Calculated properties

Si dangling bond (backed by two Si and one O) with B in place of the Si near the interface of La-doped HfO2/SiO2 on Si(001), 0.4 Å from the bottom SiO2/Si(001) interface (interface 4), on the Si side
functional: hybrid DFT (HSE06)
remark: one site in one model; shallow levels aren't counted
charge state stable for all Fermi levels in the Si band gap: 0.00 e

interface between SiO2 and Si(001) in model 3, Si dangling bond (backed by three Si, a centre of the Pb family) with added F near the interface, in the silicon, 0.9 Å away from interface 1
functional: hybrid DFT (HSE06)
remark: one site in one model; shallow levels aren't counted; a lower structure may be missing
charge state stable for all Fermi levels in the Si band gap: 0.00 e